At the r2SCAN ΔSCF on HSE06 geometries level, an N atom (bonded to 4 Ga at 1.88 to 1.98 Å; 3.2 Å from the defect's centre; 1.6 Å into the GaN from the interface at the Ga face (0001) of GaN) at an N vacancy with added F (charge +2; 1.6 Å into the GaN from the interface at the Ga face (0001) of GaN) in a stack of pseudomorphic Al0.25Ga0.75N/GaN(0001) (remark: atoms' shifts narrowly missed their lab check; one small model of the interface; the alloy is an ordered stand-in) shows a N 1s core-level shift relative to the same atom in the defect-free structure of 0.88 eV.
According to PBEsol ΔSCF on r2SCAN+rVV10 geometries, an N atom (bonded to 2 C and Al, and to Ir of the surface; one of 2 alike) of intact adsorbed Al(NMe2)3 on pristine Ir(111) (surface concentration Γ = 0.98 nm⁻²) (remark: not checked against measurements) has a core-level N 1s binding-energy shift (relative to N bonded to 2 C and Al in gaseous Al(NMe2)3, after adding the adsorbate-free surface's work function) of 0.54 eV.
According to HSE06 ΔSCF on r2SCAN+rVV10 geometries, an N atom (bonded to C and Ta; accepting an H bond from O) of intact adsorbed Ta(NtBu)(NMe2)3 on hydroxylated α-Al2O3(0001) slab carrying 15.3 bridging OH groups per square nanometer of surface (surface concentration Γ = 0.73 nm⁻²) (remark: not checked against measurements) has a core-level N 1s binding-energy shift (relative to N bonded to C and Ta in gaseous Ta(NtBu)(NMe2)3) of -0.94 eV.
According to PBEsol ΔSCF on r2SCAN geometries, an N atom (bonded to 6 Ti at 2.07 to 2.12 Å; 3.0 Å from the defect's centre; 2.1 Å into the electrode from the electrode's outer plane against the amorphous HfO2) at an N vacancy (4.2 Å into the electrode from the electrode's outer plane against the amorphous HfO2) in a stack of TiN(001)/a-HfO2/a-SiO2/TiN(001) with 1.7 nm⁻² of excess O (remark: atoms' shifts narrowly missed their lab check; one small model of the interface; the stack has a lower, rebuilt form) has a N 1s core-level shift relative to the same atom in the defect-free structure of 0.10 eV, an initial-state N 1s binding energy shift relative to the same atom in the defect-free structure of 0.08 eV and a core-hole screening contribution to the N 1s shift with respect to the same atom in the absence of the defect of 0.02 eV.